Calculated properties

1. Zr<sub>5</sub>Ta (Cm): r2SCAN average Bader charge of Zr 0.30 e, average Bader charge of Ta -1.48 e
2. La<sub>3</sub>FeC<sub>4</sub> (C2/m): r2SCAN average Bader charge of La 1.45 e, average Bader charge of Fe -0.12 e, average Bader charge of C -1.06 e